Simulation summary

At the DFT (PBEsol) level, ScZrAl (P4/nmm) shows a room-temperature resistivity of 41.7 μΩ-cm.
At the r2SCAN meta-GGA level, Nb₂In (I4/mmm) shows a room-temperature resistivity of 29.9 μΩ-cm.
At the DFT (PBEsol) level, YIrP (P6̄2m) (remark: doubtful) shows a room-temperature resistivity of 117.0 μΩ-cm.
According to r2SCAN meta-GGA, Hf₂Nb₂CN₂ (Imm2) has a room-temperature resistivity of 41.2 μΩ-cm.